## SnTiF6 (C2/c)
r²SCAN results
a: 9.757 Å
b-axis length: 5.016 Å
cell parameter along the c axis: 9.918 Å

## (010) CrGa2Sb2 surface (Ibam), 17.5 Å thick film
GGA-PBEsol results
average nearest-neighbor distance: 2.643 Å
extent of the slab's atomic coordinates along the surface normal: 15.39 Å
minimum nearest-neighbour distance: 2.591 Å

## Cu3AgSi2S2Se4 (P1)
r²SCAN results
atomic volume: 20.4 A^3/atom

## (111) UGe3 surface (Pm-3m), 9.6 Å thick film
PBEsol+SOC results
specific surface energy: 1.36 J/m2

## Pd12AuSn3 (P4/mmm), neutral Pd vacancy (site 3 of 5), 32-site supercell, all Δμ = 0 relative to the elemental phases
GGA-PBEsol results
defect formation energy: 1.14 eV

## (110) Sr2PdAg surface (P4/mmm), 7.9 Å thick film
GGA-PBEsol results
E_vac − E_F: 2.72 eV

## NbPdCu4 (F-43m)
HSE results
electronic DOS in a window of about ±0.4 eV centered on the Fermi energy: 0.401 states/eV per atom

## BaPd2Ga (Pmmn)
r²SCAN results
electronic DOS in a window of about ±0.2 eV centered on the Fermi energy: 0.351 states/eV per atom

## (001) Y2GeAs surface (Cmcm), 7.9 Å thick film
DFT-LDA results
electronic DOS in a window of about ±0.2 eV centered on the Fermi energy: 0.533 states/eV per atom

## Ga3BNAs3 (P1), neutral As vacancy (next to 4 Ga), 32-atom supercell
r²SCAN results
mean radial displacement of the defect's first coordination shell (positive outward): -0.448 Å
displacement d_max of the most displaced host atom: 0.573 Å

## In5GaSb6 (Pmm2), Sn on the In site (site 1 of 3), 1 in every 20 substituted
PET-OMAD-S (machine-learned potential) results
substitutional energy: 0.22 eV

## TaSn2S4Se2 (P-3m1), neutral Ta vacancy, 36-atom cell
r2SCAN+D3(BJ) results
mean radial displacement of the defect's first coordination shell (positive outward): 0.033 Å
displacement d_max of the most displaced host atom: 0.266 Å